[r2SCAN ΔSCF] amorphous InGaZnO4 generated with a cooling rate of 270 K/ps, In atom (neighbours O at 2.08, 2.11, 2.13 and 2.48 Å; H at 1.85 Å; nearest metal Ga at 3.03 Å; 1.85 Å from the defect) at an O vacancy holding one H (charge -1; as H on metal; the missing O was bonded to 2 In and 1 Ga; nearest metals Ga at 1.6 Å, In at 2.1 Å, In at 2.7 Å, Ga at 3.5 Å and Ga at 3.6 Å) (remark: not checked against measurements; a learned potential made the glass; it may ionize in a larger cell; metals trap two of the electrons, and in HSE06 such forms are almost never as stable as charge +1; without the cell's charged background, about 0.2 eV higher per unit of positive charge): core-level In 3d binding-energy shift (relative to its element's mean in the defect-free film) = -0.04 eV